{"formula": "RP-phase Sr2TiO4", "case": "(001) film at -1% biaxial strain, space group I4/mmm, the ideal Ruddlesden-Popper cell's axes a ≤ b", "xc": "DFT (LDA)", "remark": "not checked against measurements", "lattice constant a [Å]": 3.796, "lattice constant b [Å]": 3.796, "lattice constant c [Å]": 12.460, "volume per formula unit [Å³]": 89.77, "mean bond angle at the anions that join octahedra [degrees]": 180.0}